{"formula": "MgSnSb2", "sg": "I-42d", "xc": "r²SCAN", "hole mass (harmonic mean over directions) [m_e]": 0.148}
{"formula": "SrCaMgH6", "sg": "P3m1", "case": "superlattice with 1/1 periodicity", "xc": "r²SCAN", "hole mass (harmonic mean over directions) [m_e]": 0.490}
{"formula": "KNaTe", "sg": "P4/nmm", "xc": "mBJ+SOC", "remark": "doubtful", "hole mass (harmonic mean over directions) [m_e]": 1.116}
{"formula": "Ti2Ru3BiSb", "sg": "R3m", "case": "1 + 1 superlattice", "xc": "BLYP", "hole mass (harmonic mean over directions) [m_e]": 0.645}